Simulation summary

Ta$_2$Mn$_2$Ir$_2$GaAl (#115) by DFT-r2SCAN → shear modulus G 134 GPa, E 343 GPa, Poisson's ratio (μ) 0.28, volumetric mass density 14.1 g cm⁻³, hydrostatic bulk modulus 254 GPa, universal anisotropy index A^U 0.04
Tl$_2$CdF$_8$ (#12) by DFT-r2SCAN → 6s orbital population per Tl atom (occupied states) 0.6, band center ε_6s − E$_{VBM}$ of occupied Tl states -4.83 eV, 6p orbital population per Tl atom (occupied states) 0.5, band center ε_6p − E$_{VBM}$ of occupied Tl states -2.58 eV, 4d orbital population per Cd atom (occupied states) 9.9, band center ε_4d − E$_{VBM}$ of occupied Cd states -4.58 eV